| Compound | System | Functional | Remark | Result |
|---|---|---|---|---|
| gaseous Al(CF3)Cl2 | name: dichloro(trifluoromethyl)aluminium | binary-encounter-Bethe (BEB) theory on Hartree-Fock orbitals with an ωB97M-V threshold | not checked against measurements | electron-impact ionization rate coefficient (Maxwellian electrons, kT = 2 eV) 8.9e-17 m³/s; electron-impact ionization rate coefficient (Maxwellian electrons, kT = 3 eV) 1.1e-15 m³/s; electron-impact ionization rate coefficient (Maxwellian electrons, kT = 5 eV) 9.8e-15 m³/s; electron-impact ionization rate coefficient (Maxwellian electrons, kT = 10 eV) 6.4e-14 m³/s |
| RuO$_4$/H(1 ML, fcc)/Ru(0001) | coverage 0.99 per nm², reacted: RuO4H (with H from the surface, on Ru) | r2SCAN+rVV10 | not checked against measurements; other products may be lower | reactive adsorption energy from the gas (negative if exothermic) -2.22 eV |
| clean Si(001)-2×1 | reaction AsH2C(CH3)3(g) → AsHC(CH3)3* + H* (dissociative adsorption) at facing atoms of two dimer rows (bare Si and bare Si), 2.36 nm² cell | rev-vdW-DF2//r2SCAN+rVV10 | not checked against measurements; a state with two lone dangling bonds may have a lower, spin-polarized form | reaction energy (from the separated reactants to the product) -2.09 eV |
| gas-phase dissociative electron attachment e⁻ + Te(NH2)(NEtMe) → Te(NH2)⁻ + NEtMe | - | CCSD(T)//ωB97X-D3(BJ) | not checked against measurements | thermochemical threshold energy at 0 K 0.31 eV |